Computed values

| formula | space group | system | method | result |
|---|---|---|---|---|
| WMoS4 | P-6m2, no. 187 | +2.25% biaxial strain in the (0001) plane | PET-OMat-S+D3(BJ) (machine-learned potential) | lowest optical phonon at the zone centre (negative if imaginary) 25.45 cm⁻¹ |
| La2TiInO6 | R-3 | - | DFT (LDA) | net moment 0.10 μB per atom |